First-principles data

Task: estimate the HSE result for a neutral Bi vacancy in BaCuBi [P-6m2] (24-atom cell).
Answer: density of states within about 0.4 eV of the Fermi level 0.389 states/eV per atom

Task: estimate the r²SCAN result for NaGaTe2 [I-42d, No. 122].
Answer: calculated band gap 2.00 eV

Q: What does HSE give for a (110)-oriented surface of Sn3AsTe2 [I4/mmm, No. 139] (12.1 Å thick) (remark: doubtful: it includes the strain energy of another functional's geometry)?
A: The surface energy is 0.15 J/m².

Task: estimate the r²SCAN result for La9In3N2 [P-3m1, No. 164].
Answer: density of states within about 0.4 eV of the Fermi level 0.812 states/eV per atom